DFT results

Q: What does Boltzmann equation in PET-OMat, on a structure that the potential relaxed and DFT didn't give for FeAlO4H2 (space group No. 6) (temperature: 300, grain: 20)?
A: The share of the lattice thermal conductivity that is tunnelling between modes at 300 K by the Boltzmann equation in a learned potential is 1.79 %, the share of the heat-carrying phonons' scattering that is by four-phonon collisions at 300 K by the Boltzmann equation in a learned potential is 3.7 %, the free path beyond which half of the heat is carried at 300 K by the Boltzmann equation in a learned potential is 22.3 nm, the lattice thermal conductivity along a at 300 K by the Boltzmann equation in a learned potential is 11.56 W/(m K), the lattice thermal conductivity along b at 300 K by the Boltzmann equation in a learned potential is 15.97 W/(m K) and the lattice thermal conductivity along c at 300 K by the Boltzmann equation in a learned potential is 10.78 W/(m K).

Task: estimate the r2SCAN+rVV10 result for LiIn4P3TeS (space group No. 160).
Answer: formation energy -0.53 eV per atom

Q: What does hybrid DFT (HSE06) give for Tl2PbS2 (space group No. 166)?
A: The calculated band gap is 0.46 eV.

Q: What does r2SCAN+U+rVV10 give for CuNi2O3 (space group No. 12)?
A: The density is 6.83 g/cm³ and the energy above competing phases is 16 meV/atom.